We ran r2SCAN meta-GGA on a dilute Ta solute in Ti8C2N [C2/m] and found that its enthalpy of solution of Ta is -0.25 eV, its solution enthalpy ΔH_sol of Ta at the solid solubility limit is -0.25 eV and its lattice volume change per dissolved tantalum atom is 0.3 Å³.